[r²SCAN+rVV10] Fm-3m SrCl2(110) on Pm-3m BaSnO3(110), fit 2: work of separation = 0.784 J m⁻², minimum distance across the interface d_min = 2.35 Å, dipole-induced potential shift at the interface = -0.851 eV
[r²SCAN+rVV10] film of hexagonal LaGa2(10-12) on cubic TiN(100): work of separation = 1.58 J m⁻², minimum distance across the interface d_min = 2.02 Å, work function of LaGa2 minus that of TiN = 1.36 eV
[r²SCAN+rVV10] film of rhombohedral BaNiF6(10-10) on monoclinic TaON(100): work of separation = 0.791 J m⁻², minimum distance across the interface d_min = 2.13 Å, dipole-induced potential shift at the interface = -0.0930 eV
[r²SCAN+rVV10] film of monoclinic Ni3Sn4(001) on cubic Ag(100): work of separation = 2.12 J m⁻², minimum distance across the interface d_min = 2.76 Å, work function of Ni3Sn4 minus that of Ag = 0.0600 eV